First-principles data

Experimentally, BaS3 (P-421m) has a density of 3.94 g/cm³ (single crystal, X-ray density, X-ray diffraction).
Q: What does DFT-HSE06 give for orthorhombic BaS3 (space group Aea2, No. 41)?
A: The density is 3.365 g/cm³, the mean distance to the nearest neighbour is 2.327 Å, the lattice constant b is 8.552 Å, the lattice constant c is 7.611 Å and the mean distance from S to its nearest neighbour is 2.058 Å.

Q: What does DFT-PBEsol give for trigonal Ni9Ag2AuC3 (space group P-3m1, No. 164)?
A: The density is 9.977 g/cm³, the mean distance to the nearest neighbour is 2.047 Å, the lattice constant a is 5.351 Å, the lattice constant c is 6.557 Å, the mean distance from Au to its 12 nearest neighbours is 2.672 Å and the mean distance from Ag to its 12 nearest neighbours is 2.678 Å.